1. Ag3 Br2 Cl2 Cu1 (R-3m, rhombohedral), P = 3 GPa: DFT-PBE lattice parameter a 3.848 Å, unit-cell parameter c 38.89 Å, density 6.170 g cm⁻³, ⟨dNN⟩ 2.721 Å, shortest Ag–X distance (X in the first shell) 2.772 Å, d_max from Ag to its first coordination shell 2.844 Å
2. Mo1 S1 Te3 W1 (P3m1, trigonal), under uniaxial strain of +1% in the [11-20] direction: rev-vdW-DF2 lattice parameter a 3.439 Å, unit-cell parameter c 13.64 Å, density 8.208 g cm⁻³, ⟨dNN⟩ 2.631 Å, shortest S–X distance (X in the first shell) 2.459 Å, d_max from S to its first coordination shell 2.467 Å
3. O2 Si1 (P6_422, hexagonal), -1.6% isotropic strain within the (0001) plane: DFT-PBEsol lattice parameter a 5.005 Å, unit-cell parameter c 5.672 Å, density 2.433 g cm⁻³, ⟨dNN⟩ 1.613 Å, shortest Si–X distance (X in the first shell) 1.613 Å, d_max from Si to its first coordination shell 1.613 Å; vs experimental value: unstrained O2 Si1 (β-quartz, P6222): a = 5.01, c = 5.47 Å (high-temperature phase), density 2.53 g/cm³
4. Ba2 Lu1 O6 V1 (Fm-3m, cubic): PBE+U lattice parameter a 8.241 Å